Simulation summary

## Mn2RuAuSb2 (P-4m2)
DFT (PBEsol) results
crystallographic density D_x: 9.328 g/cm3
⟨d_NN⟩: 2.620 Å
unit cell dimension a: 4.295 Å
unit cell dimension c: 6.285 Å
⟨d_NN⟩ (Ru site, 8-fold coordination): 2.605 Å

## Hf2Ir5Mn (Amm2, No. 38)
PET-OMat-S (machine-learned potential) results
polycrystalline shear modulus in the Voigt-Reuss-Hill approximation: 106.6 GPa
aggregate Young's modulus Y (VRH): 275.7 GPa
ν (Hill average): 0.293
longitudinal acoustic velocity (polycrystalline average): 4.462 km/s
shear sound speed (polycrystalline): 2.416 km/s
Debye characteristic temperature from elastic data: 321.3 K